Computed values

Q: What does r2SCAN+rVV10 give for the etch step (*O)3SiCl + HF(g) → (*O)3SiF + HCl(g) (HF replacing Cl) on α-cristobalite SiO2(101) with a surface chlorine density of 4.9 nm⁻² (1.63 nm² cell)?
A: The bond length d_Si–F in the product for the bond formed in the reaction is 1.57 Å.

Q: What does r2SCAN+rVV10 give for the etch step (*Si)2(*SiF)SiF + F2(g) → (*Si)2SiF2 + *SiF2 (F2 breaking the Si-Si dimer bond; biaxially strained by +2%) on F-terminated Si(100)-(2×1) (one F per dimer atom) (1.23 nm² cell)?
A: The length of the new Si-F bond in the product (shorter of two) is 1.58 Å and the length of the new Si-F bond in the product (longer of two) is 1.58 Å.